Relaxed structures from a DFT study of interstitial O near the interface of amorphous HfO2 on monolayer MoS2

They can include metastable forms and reference structures, such as a clean host or a free molecule. Learned potentials proposed many of the starting structures, and made any amorphous part.

A periodic cell (H8Hf46Mo16O97S32, charge -2), relaxed in r2SCAN+rVV10:
199
Lattice="12.6898 0 0 0 10.9897 0 0 0 19.6023" pbc="T T T"
S 1.373 1.518 1.544
S 4.519 1.522 1.549
S 7.689 1.516 1.51
S 10.9 1.524 1.539
S 6.104 4.25 1.537
S 9.307 4.232 1.528
S 12.486 4.241 1.542
S 1.382 6.996 1.536
S 7.689 6.989 1.495
S 10.898 6.975 1.481
S 2.963 9.768 1.536
S 6.101 9.769 1.533
S 9.306 9.785 1.489
S 12.505 9.763 1.487
S 2.946 4.256 1.582
S 4.511 7.018 1.565
Mo 9.292 6.089 3.046
Mo 7.703 8.833 3.034
Mo 10.904 8.825 3.012
Mo 2.941 0.601 3.112
Mo 6.119 0.598 3.092
Mo 9.287 0.605 3.06
Mo 12.476 0.583 3.083
Mo 1.362 3.333 3.13
Mo 4.538 3.342 3.12
Mo 7.705 3.342 3.077
Mo 10.891 3.347 3.107
Mo 2.953 6.092 3.125
Mo 6.119 6.092 3.084
Mo 12.474 6.084 3.08
Mo 1.374 8.834 3.076
Mo 4.54 8.847 3.107
S 9.309 9.716 4.537
S 7.708 1.511 4.64
S 10.861 1.489 4.645
S 9.287 4.278 4.635
S 7.719 7.02 4.612
S 10.865 7.014 4.59
S 6.15 9.747 4.646
S 12.465 9.719 4.603
S 1.337 1.491 4.665
S 4.538 1.504 4.671
S 2.959 4.256 4.695
S 6.138 4.27 4.651
S 12.464 4.273 4.673
S 1.358 7.011 4.659
S 4.556 7.016 4.671
S 2.945 9.75 4.659
H 8.99 10.059 6.626
H 8.911 3.448 7.144
O 2.384 1.803 7.181
H 11.162 7.194 7.233
O 9.214 10.722 7.282
O 12.224 2.454 7.37
H 6.302 5.353 7.409
O 12.103 7.293 7.426
O 12.009 10.609 7.381
Hf 10.82 1.15 7.532
O 6.741 6.219 7.485
O 4.503 9.472 7.497
O 3.622 6.494 7.569
O 5.324 3.763 7.74
O 1.569 4.476 7.731
O 1.955 9.544 7.818
O 8.865 2.819 7.881
Hf 3.235 0.232 7.995
O 5.233 0.972 8.074
Hf 3.576 4.618 8.227
O 11.07 4.797 8.441
Hf 0.021 9.099 8.397
O 7.5 8.902 8.451
Hf 1.094 2.493 8.649
Hf 6.615 2.505 8.631
Hf 0.152 5.62 8.616
Hf 3.363 8.113 8.639
Hf 5.896 10.133 8.891
O 1.363 7.347 9.046
O 7.458 0.6 9.21
Hf 7.194 6.956 9.232
O 10.175 0.781 9.329
O 9.144 6.396 9.341
O 10.701 8.855 9.34
Hf 9.026 10.036 9.337
O 2.057 0.826 9.505
O 7.417 4.406 9.547
O 3.021 3.151 9.586
O 5.291 7.848 9.61
Hf 9.557 4.37 9.678
O 3.955 10.247 9.763
O 12.444 1.489 9.998
O 3.629 5.504 10.091
O 0.723 4.166 10.152
O 0.513 9.58 10.305
O 12.173 6.508 10.403
O 5.963 2.452 10.499
O 11.009 3.364 10.787
O 8.436 8.49 10.784
O 8.597 2.613 10.899
Hf 10.204 7.397 10.869
O 3.068 8.061 10.86
O 6.184 10.323 10.945
O 6.578 6.179 11.139
Hf 1.027 0.468 11.18
Hf 10.565 1.51 11.179
Hf 0.964 7.791 11.158
Hf 2.674 4.005 11.342
O 8.98 10.875 11.296
Hf 7.241 1.048 11.416
O 10.174 5.458 11.434
Hf 4.629 6.714 11.359
Hf 6.808 4.116 11.528
Hf 4.182 9.978 11.713
Hf 12.1 4.78 11.751
O 1.448 5.616 11.979
O 1.773 2.233 12.116
O 11.626 8.233 12.105
O 4.825 4.418 12.195
O 12.038 0.606 12.383
O 2.229 10.254 12.384
O 5.278 8.452 12.48
Hf 8.175 9.296 12.672
O 4.663 0.521 12.869
O 6.837 2.466 13.002
O 8.174 4.67 13.02
O 9.218 7.429 12.985
O 1.456 7.93 13.062
O 9.825 1.727 13.215
O 3.721 6.536 13.257
O 7.302 10.973 13.281
O 12.296 3.597 13.408
O 9.879 9.797 13.539
O 2.697 4.06 13.615
O 12.152 6.154 13.668
Hf 1.746 6.108 14.024
Hf 11.016 7.99 14.008
Hf 1.292 2.58 14.121
Hf 11.041 0.336 14.161
Hf 8.551 3.008 14.225
O 6.004 5.957 14.225
Hf 1.603 9.506 14.32
Hf 5.866 0.896 14.358
Hf 4.568 4.507 14.373
Hf 8.047 6.295 14.364
Hf 5.021 7.76 14.362
O 7.16 8.334 14.4
O 1.741 0.556 14.645
O 12.236 9.599 14.556
O 3.526 9.085 14.851
O 4.739 2.527 15.04
O 9.991 6.228 15.136
Hf 11.543 4.806 15.216
O 12.432 1.721 15.364
O 0.908 4.595 15.35
O 1.336 7.566 15.398
O 7.494 1.831 15.5
O 10.186 3.278 15.464
O 7.859 4.547 15.5
O 3.372 5.769 15.528
O 5.684 10.309 15.617
O 10.1 0.585 15.879
O 9.883 8.776 15.927
O 2.248 2.616 16.088
O 5.234 7.808 16.393
O 11.973 6.537 16.481
O 7.835 6.962 16.476
Hf 7.069 8.93 16.547
O 5.284 4.491 16.583
Hf 1.258 0.729 16.697
O 1.627 9.699 16.652
Hf 3.871 9.533 16.84
Hf 11.211 2.096 17.049
Hf 4.235 2.49 17.031
Hf 10.15 7.152 17.107
O 11.823 4.082 17.193
O 8.039 10.546 17.231
O 3.337 0.554 17.266
Hf 1.222 3.996 17.294
Hf 7.189 5.079 17.286
Hf 0.812 7.749 17.258
O 12.045 0.139 17.433
Hf 7.749 1.587 17.45
Hf 10.229 10.21 17.412
Hf 3.789 5.992 17.46
O 3.048 7.929 17.812
O 5.799 1.594 17.864
O 1.622 5.932 17.886
O 0.559 2.216 18.017
O 11.601 8.496 17.951
O 7.806 3.461 18.145
O 3.249 3.992 18.052
O 5.629 9.494 18.12
O 9.729 1.32 18.239
O 9.165 5.678 18.215
O 8.956 8.517 18.305
O 5.664 6.101 18.52
H 5.832 10.383 18.453
H 9.546 4.872 18.583
H 5.835 6.952 18.942
H 8.81 8.276 19.224

A periodic cell (H8Hf46Mo16O97S32), relaxed in r2SCAN+rVV10:
199
Lattice="12.6898 0 0 0 10.9897 0 0 0 19.6023" pbc="T T T"
S 1.395 1.419 1.53
S 4.539 1.426 1.536
S 7.707 1.421 1.492
S 10.918 1.426 1.516
S 9.324 4.147 1.503
S 6.122 4.163 1.518
S 12.509 4.151 1.512
S 1.403 6.905 1.509
S 7.71 6.908 1.488
S 10.914 6.893 1.466
S 2.988 9.675 1.52
S 6.129 9.675 1.535
S 9.323 9.685 1.488
S 12.52 9.67 1.472
S 2.967 4.161 1.56
S 4.533 6.928 1.552
Mo 9.305 0.512 3.044
Mo 9.312 5.997 3.031
Mo 7.728 8.742 3.043
Mo 10.926 8.736 3.009
Mo 2.965 0.504 3.098
Mo 6.138 0.509 3.083
Mo 12.493 0.489 3.067
Mo 1.383 3.242 3.105
Mo 4.557 3.25 3.102
Mo 7.726 3.252 3.053
Mo 10.91 3.257 3.074
Mo 2.97 5.997 3.102
Mo 6.141 6 3.071
Mo 12.495 5.994 3.052
Mo 1.395 8.74 3.054
Mo 4.559 8.753 3.096
S 9.338 9.634 4.55
S 1.357 1.397 4.644
S 7.729 1.429 4.62
S 10.875 1.408 4.613
S 6.161 4.174 4.632
S 9.311 4.181 4.611
S 12.48 4.185 4.635
S 1.375 6.917 4.633
S 4.57 6.915 4.649
S 7.742 6.92 4.604
S 10.889 6.915 4.572
S 12.495 9.63 4.585
S 2.96 9.651 4.644
S 6.165 9.66 4.641
S 4.557 1.415 4.657
S 2.977 4.166 4.671
H 9.012 10.1 6.66
H 11.225 7.545 6.971
H 8.95 3.44 7.15
O 11.766 10.615 7.211
O 2.488 2.046 7.257
O 12.05 2.538 7.256
O 9.055 10.804 7.319
H 6.242 5.417 7.403
O 12.102 7.576 7.373
Hf 10.659 1.198 7.492
O 6.683 6.276 7.524
O 1.522 4.726 7.598
O 3.592 6.564 7.641
O 5.282 3.841 7.814
O 4.325 9.759 7.769
O 8.876 2.817 7.894
O 1.913 9.798 7.933
Hf 3.193 0.517 8.249
O 5.199 1.06 8.2
Hf 0.972 2.866 8.345
Hf 3.539 4.674 8.283
O 10.968 4.964 8.334
Hf 12.65 9.353 8.408
Hf 0.04 5.84 8.543
O 7.56 8.926 8.464
Hf 6.607 2.589 8.648
Hf 3.226 8.205 8.6
Hf 5.99 10.159 8.819
O 0.849 0.753 9.031
O 1.267 7.528 9.032
O 7.477 0.646 9.243
Hf 7.176 6.985 9.252
O 10.365 0.743 9.39
O 9.099 6.444 9.416
O 10.695 8.879 9.419
Hf 9.074 10.057 9.386
O 5.275 8.062 9.546
O 2.849 3.138 9.606
O 7.444 4.429 9.559
Hf 9.578 4.413 9.639
O 0.074 1.744 9.862
O 0.522 4.338 9.883
O 3.706 5.482 10.165
O 3.098 0.215 10.266
O 12.15 6.577 10.422
O 0.418 9.683 10.395
O 5.936 2.522 10.499
O 11.052 3.252 10.661
O 3.033 8.289 10.722
O 5.75 10.571 10.74
O 8.407 8.542 10.85
Hf 10.191 7.384 10.94
O 8.545 2.626 10.969
O 6.458 6.212 11.106
Hf 1.153 0.499 11.181
Hf 0.859 7.913 11.168
Hf 10.355 1.541 11.302
Hf 4.581 6.968 11.28
O 8.886 10.92 11.312
Hf 7.112 1.05 11.404
O 10.224 5.388 11.393
Hf 2.92 3.966 11.478
Hf 6.814 4.142 11.56
Hf 12.17 4.714 11.65
Hf 4.018 10.202 11.824
O 1.502 5.427 11.958
O 1.825 2.254 12.135
O 11.628 8.256 12.146
O 12.046 0.709 12.269
O 4.865 4.195 12.3
O 5.175 8.605 12.475
O 2.066 10.26 12.499
Hf 8.252 9.294 12.762
O 4.523 0.62 13.029
O 6.858 2.417 13.019
O 8.182 4.666 13.017
O 9.263 7.397 12.994
O 1.513 7.886 13.024
O 3.747 6.526 13.119
O 7.108 10.865 13.156
O 9.801 1.683 13.277
O 12.311 3.576 13.364
O 9.941 9.822 13.54
O 12.188 6.142 13.631
O 2.76 4.029 13.695
Hf 1.78 6.07 13.988
Hf 1.311 2.577 14.148
Hf 11.049 7.934 14.071
Hf 11.162 0.343 14.156
O 6.01 5.947 14.186
Hf 8.536 3.006 14.267
Hf 5.008 7.741 14.327
Hf 5.888 0.885 14.433
Hf 4.63 4.462 14.447
Hf 8.043 6.28 14.378
O 7.163 8.313 14.377
Hf 1.595 9.451 14.385
O 12.243 9.573 14.58
O 1.703 0.527 14.689
O 3.546 9.094 14.847
O 4.773 2.493 15.128
O 9.984 6.159 15.122
Hf 11.562 4.774 15.162
O 0.929 4.57 15.331
O 12.433 1.75 15.359
O 1.365 7.532 15.374
O 7.516 1.782 15.521
O 10.182 3.264 15.453
O 7.8 4.518 15.495
O 3.439 5.848 15.464
O 5.705 10.309 15.663
O 10.157 0.543 15.833
O 9.884 8.715 15.886
O 2.248 2.589 16.116
O 11.972 6.58 16.366
O 5.245 7.802 16.353
O 7.841 6.922 16.456
O 5.274 4.497 16.593
Hf 7.083 8.892 16.573
Hf 1.263 0.712 16.729
O 1.63 9.669 16.656
Hf 3.893 9.512 16.849
Hf 11.209 2.091 17.045
Hf 4.22 2.455 17.093
Hf 10.151 7.109 17.098
O 11.815 4.101 17.157
Hf 0.807 7.734 17.237
O 8.062 10.529 17.181
O 3.331 0.527 17.306
Hf 1.209 3.986 17.295
Hf 7.189 5.066 17.311
O 12.054 0.119 17.421
Hf 3.794 5.991 17.44
Hf 10.238 10.185 17.37
Hf 7.738 1.555 17.494
O 1.606 5.931 17.841
O 3.066 7.912 17.802
O 5.793 1.575 17.912
O 11.583 8.456 17.934
O 0.522 2.218 18.018
O 3.237 4.004 18.044
O 7.82 3.439 18.134
O 5.654 9.422 18.137
O 9.731 1.283 18.208
O 9.154 5.658 18.219
O 8.919 8.492 18.246
O 5.665 6.103 18.499
H 5.858 10.281 18.534
H 9.528 4.867 18.625
H 5.828 6.929 18.971
H 8.773 8.293 19.176

A periodic cell (H8Hf46Mo16O97S32, charge +1, net moment 1 μB), relaxed in r2SCAN+rVV10:
199
Lattice="12.6898 0 0 0 10.9897 0 0 0 19.6023" pbc="T T T"
S 11.329 6.915 1.532
S 8.123 1.443 1.567
S 11.348 1.434 1.609
S 4.97 1.466 1.613
S 0.244 4.163 1.614
S 6.528 4.195 1.608
S 9.742 4.155 1.568
S 1.821 6.925 1.61
S 8.104 6.926 1.567
S 0.246 9.71 1.581
S 3.398 9.683 1.603
S 6.535 9.692 1.6
S 9.738 9.701 1.55
S 1.802 1.458 1.694
S 3.383 4.198 1.672
S 4.944 6.957 1.667
Mo 9.722 0.532 3.119
Mo 8.139 3.272 3.128
Mo 0.209 6.012 3.136
Mo 9.718 6.014 3.088
Mo 8.139 8.764 3.116
Mo 11.333 8.756 3.087
Mo 0.2 0.499 3.222
Mo 3.425 0.512 3.177
Mo 6.562 0.532 3.155
Mo 1.808 3.304 3.247
Mo 4.978 3.281 3.201
Mo 11.324 3.267 3.161
Mo 3.385 6.032 3.219
Mo 6.552 6.026 3.171
Mo 1.799 8.764 3.152
Mo 4.973 8.779 3.192
S 11.279 6.928 4.624
S 9.745 9.655 4.627
S 1.873 1.413 4.724
S 5.006 1.437 4.736
S 11.258 1.431 4.719
S 8.149 1.45 4.693
S 0.174 4.221 4.74
S 6.59 4.194 4.726
S 9.72 4.206 4.679
S 1.766 6.945 4.735
S 8.165 6.942 4.686
S 0.195 9.622 4.705
S 3.371 9.674 4.721
S 6.59 9.686 4.72
S 3.411 4.213 4.794
S 4.992 6.953 4.76
O 2.143 1.324 6.25
H 9.332 10.265 6.653
H 9.522 3.416 7.142
H 11.064 7.197 7.173
O 12.345 2.51 7.251
H 6.253 5.346 7.412
O 11.993 7.342 7.394
O 11.961 10.649 7.392
O 9.276 10.895 7.381
O 3.529 6.614 7.506
O 4.342 9.486 7.502
O 6.593 6.243 7.558
O 5.165 3.808 7.665
O 1.523 4.572 7.657
O 1.813 9.459 7.737
Hf 10.921 1.268 7.842
Hf 3.044 0.091 7.85
O 9.338 2.835 7.9
O 4.932 0.992 8.039
Hf 3.515 4.774 8.185
O 10.997 4.917 8.354
O 7.353 9.012 8.406
Hf 12.54 9.119 8.372
Hf 0.067 5.73 8.571
Hf 6.302 2.491 8.659
Hf 0.984 2.763 8.68
Hf 3.213 8.122 8.688
Hf 5.727 10.187 8.855
O 1.244 7.384 9.078
O 7.267 0.682 9.166
O 1.715 0.901 9.163
Hf 7.074 7.111 9.213
O 8.974 6.364 9.341
O 10.541 8.815 9.332
Hf 8.903 10.058 9.349
O 2.934 3.189 9.468
O 7.381 4.152 9.454
Hf 9.479 4.382 9.53
O 10.111 0.678 9.555
O 5.164 7.951 9.617
O 3.651 10.31 9.705
O 12.269 1.677 9.752
O 0.572 4.223 10.059
O 3.505 5.576 10.058
O 0.363 9.644 10.26
O 12.051 6.515 10.392
O 5.712 2.47 10.524
O 10.947 3.223 10.653
O 8.297 8.48 10.774
Hf 10.069 7.343 10.874
O 2.944 8.081 10.89
O 5.906 10.368 10.858
O 6.462 6.122 10.991
Hf 0.863 0.509 11.109
O 8.393 2.591 11.118
Hf 0.79 7.846 11.16
Hf 2.692 4.017 11.342
O 8.671 10.877 11.325
Hf 10.147 1.521 11.371
O 10.094 5.32 11.354
Hf 4.541 6.731 11.376
Hf 6.918 1.023 11.487
Hf 6.733 4.101 11.498
Hf 12.033 4.744 11.724
Hf 3.996 9.962 11.666
O 1.37 5.548 11.95
O 1.638 2.263 11.968
O 4.703 4.463 12.127
O 11.498 8.23 12.075
O 11.888 0.671 12.265
O 2.017 10.324 12.285
O 5.18 8.47 12.439
Hf 8.085 9.283 12.709
O 4.542 0.495 12.834
O 9.12 7.381 12.944
O 6.616 2.472 13.046
O 8.036 4.66 13.011
O 1.346 7.924 13.033
O 9.65 1.639 13.344
O 12.162 3.534 13.338
O 3.614 6.554 13.254
O 7.099 10.919 13.287
O 9.801 9.782 13.504
O 2.638 3.994 13.561
O 12.024 6.107 13.579
Hf 1.657 6.088 14
Hf 10.905 7.944 14.015
Hf 1.189 2.57 14.085
Hf 11.006 0.303 14.189
O 5.882 5.961 14.174
Hf 8.367 2.995 14.265
Hf 4.936 7.79 14.346
Hf 1.496 9.49 14.31
Hf 5.693 0.855 14.404
Hf 4.482 4.483 14.399
Hf 7.925 6.276 14.368
O 7.068 8.312 14.403
O 12.136 9.563 14.527
O 1.605 0.551 14.587
O 3.426 9.107 14.796
O 4.597 2.49 15.057
O 9.864 6.184 15.106
Hf 11.413 4.767 15.167
O 12.314 1.722 15.329
O 0.785 4.545 15.266
O 10.04 3.26 15.447
O 1.261 7.544 15.355
O 7.34 1.778 15.508
O 7.694 4.527 15.492
O 3.226 5.684 15.507
O 5.556 10.248 15.635
O 10.014 0.535 15.853
O 9.803 8.73 15.892
O 2.123 2.595 16.054
O 11.863 6.556 16.361
O 5.088 7.76 16.375
O 7.72 6.93 16.478
O 5.165 4.475 16.555
Hf 6.946 8.888 16.598
O 1.518 9.685 16.585
Hf 1.147 0.723 16.674
Hf 3.749 9.509 16.829
Hf 11.091 2.077 17.035
Hf 4.107 2.473 17.048
O 11.704 4.083 17.137
Hf 10.049 7.119 17.09
O 3.214 0.533 17.249
Hf 0.696 7.733 17.217
O 7.936 10.509 17.195
Hf 1.099 3.983 17.25
Hf 7.079 5.053 17.31
O 11.951 0.109 17.392
Hf 3.663 5.975 17.437
Hf 10.132 10.178 17.403
Hf 7.621 1.544 17.462
O 1.48 5.92 17.833
O 2.913 7.911 17.788
O 5.674 1.577 17.87
O 11.497 8.45 17.936
O 0.428 2.208 17.982
O 3.11 3.981 18.039
O 7.724 3.421 18.119
O 5.498 9.437 18.141
O 9.634 1.264 18.217
O 9.056 5.651 18.208
O 8.851 8.502 18.29
O 5.529 6.025 18.513
H 5.698 10.309 18.517
H 9.443 4.858 18.6
H 5.685 6.815 19.047
H 8.738 8.252 19.214

A periodic cell (H8Hf46Mo16O97S32, charge +1, net moment 1 μB), relaxed in r2SCAN+rVV10:
199
Lattice="12.6898 0 0 0 10.9897 0 0 0 19.6023" pbc="T T T"
S 1.421 1.508 1.521
S 4.565 1.517 1.525
S 7.73 1.507 1.481
S 10.946 1.511 1.506
S 6.151 4.245 1.511
S 9.35 4.224 1.5
S 12.53 4.233 1.502
S 2.995 4.253 1.546
S 1.424 6.993 1.492
S 4.561 7.014 1.537
S 7.734 6.989 1.476
S 10.935 6.974 1.452
S 3.015 9.765 1.5
S 6.158 9.767 1.518
S 9.349 9.768 1.465
S 12.546 9.761 1.458
Mo 9.33 0.592 3.025
Mo 7.751 3.335 3.048
Mo 9.335 6.079 3.019
Mo 12.519 6.079 3.038
Mo 1.422 8.828 3.035
Mo 7.755 8.827 3.026
Mo 10.95 8.822 2.99
Mo 2.994 0.593 3.084
Mo 6.162 0.597 3.072
Mo 12.521 0.576 3.061
Mo 1.411 3.334 3.091
Mo 4.582 3.339 3.092
Mo 10.934 3.336 3.069
Mo 2.993 6.089 3.085
Mo 6.166 6.085 3.06
Mo 4.588 8.84 3.073
S 9.364 9.718 4.534
S 1.393 1.494 4.634
S 4.58 1.504 4.647
S 7.757 1.509 4.609
S 10.891 1.478 4.601
S 6.184 4.261 4.624
S 9.336 4.264 4.607
S 12.507 4.271 4.623
S 1.398 7.008 4.618
S 4.593 7.005 4.633
S 7.767 7.007 4.59
S 10.911 7.002 4.551
S 2.996 9.735 4.616
S 6.19 9.744 4.625
S 12.521 9.711 4.569
S 3.001 4.265 4.655
H 8.877 10.064 6.687
H 11.042 7.203 7.047
O 11.913 2.495 7.202
H 8.975 3.426 7.155
O 11.705 10.594 7.221
O 1.828 10.885 7.263
O 2.582 2.594 7.387
H 6.241 5.481 7.391
O 11.917 7.409 7.399
O 8.98 10.756 7.351
Hf 10.552 1.148 7.501
O 6.751 6.299 7.527
O 1.664 9.597 7.537
O 1.461 4.875 7.631
O 3.626 6.515 7.704
O 5.346 3.895 7.832
O 8.881 2.807 7.901
O 4.06 9.957 8.133
O 5.273 1.169 8.194
Hf 0.768 2.983 8.26
Hf 3.511 4.555 8.26
O 11.085 4.89 8.421
Hf 12.317 9.205 8.394
O 7.476 8.943 8.535
Hf 3.283 1.101 8.58
Hf 0.086 5.897 8.65
Hf 3.24 8.165 8.634
Hf 6.683 2.671 8.664
Hf 5.9 10.205 8.851
O 1.199 7.676 8.983
O 7.466 0.637 9.294
O 1.053 1.318 9.283
Hf 7.187 6.965 9.282
O 10.39 0.697 9.416
O 9.143 6.424 9.443
O 10.601 8.814 9.419
Hf 8.978 10.051 9.443
O 5.235 7.997 9.537
O 7.49 4.462 9.581
O 3.277 2.956 9.738
Hf 9.627 4.385 9.68
O 0.641 4.24 9.921
O 3.598 5.442 10.184
O 0.358 9.831 10.187
O 3.072 0.237 10.41
O 5.984 2.545 10.51
O 12.255 6.584 10.547
O 11.155 3.155 10.604
O 2.994 8.256 10.726
O 5.674 10.591 10.765
O 8.408 8.503 10.886
O 8.56 2.653 10.972
Hf 10.193 7.323 11.012
Hf 1.096 0.569 11.147
O 6.441 6.191 11.114
Hf 0.834 8.129 11.192
Hf 10.291 1.543 11.325
Hf 4.543 6.902 11.271
O 8.844 10.909 11.344
Hf 7.071 1.038 11.425
O 10.279 5.32 11.405
Hf 2.99 3.893 11.529
Hf 6.837 4.145 11.591
Hf 12.239 4.644 11.7
Hf 3.95 10.161 11.892
O 1.741 2.266 12.126
O 1.511 5.259 12.062
O 11.603 8.349 12.138
O 11.998 0.72 12.2
O 4.904 4.196 12.333
O 5.16 8.562 12.448
O 1.892 10.117 12.391
Hf 8.232 9.267 12.796
O 6.852 2.388 13.037
O 8.201 4.642 13.046
O 9.281 7.358 13.007
O 1.467 7.806 13.019
O 4.433 0.571 13.108
O 3.729 6.5 13.126
O 7.044 10.821 13.147
O 9.774 1.665 13.296
O 12.264 3.519 13.403
O 12.144 6.108 13.623
O 9.909 9.81 13.572
O 2.827 3.921 13.736
Hf 1.795 6.016 14.001
Hf 11.046 7.911 14.101
Hf 11.15 0.332 14.155
Hf 1.308 2.546 14.17
O 6.009 5.925 14.195
Hf 8.518 2.975 14.314
Hf 5.006 7.713 14.309
Hf 8.039 6.251 14.413
O 7.164 8.283 14.387
Hf 1.564 9.396 14.376
Hf 5.867 0.841 14.462
Hf 4.659 4.416 14.504
O 1.685 0.483 14.647
O 12.226 9.56 14.576
O 3.533 9.075 14.793
O 4.79 2.448 15.179
Hf 11.548 4.737 15.17
O 9.971 6.116 15.154
O 0.927 4.518 15.32
O 12.429 1.707 15.37
O 1.349 7.495 15.368
O 7.503 1.732 15.546
O 10.165 3.226 15.482
O 7.765 4.488 15.516
O 3.431 5.791 15.478
O 5.686 10.268 15.675
O 10.162 0.502 15.831
O 9.92 8.661 15.885
O 2.239 2.533 16.126
O 5.213 7.772 16.337
O 11.975 6.534 16.373
O 7.825 6.894 16.478
O 5.269 4.468 16.625
Hf 7.053 8.852 16.602
O 1.623 9.627 16.63
Hf 1.25 0.667 16.718
Hf 3.87 9.465 16.83
Hf 11.204 2.049 17.061
Hf 4.208 2.393 17.131
Hf 10.162 7.067 17.12
O 11.816 4.059 17.161
Hf 0.808 7.69 17.245
O 8.058 10.481 17.161
O 3.318 0.475 17.306
Hf 1.204 3.937 17.301
Hf 7.183 5.035 17.346
O 12.053 0.073 17.423
Hf 10.239 10.143 17.375
Hf 7.727 1.505 17.523
Hf 3.78 5.946 17.456
O 1.601 5.882 17.843
O 3.044 7.872 17.794
O 5.785 1.518 17.947
O 11.596 8.413 17.945
O 0.514 2.168 18.019
O 7.819 3.394 18.139
O 3.224 3.952 18.057
O 5.62 9.376 18.142
O 9.727 1.22 18.213
O 9.149 5.622 18.23
O 8.935 8.465 18.254
O 5.652 6.082 18.506
H 9.523 4.837 18.648
H 5.811 10.235 18.551
H 5.805 6.889 19.013
H 8.798 8.265 19.186
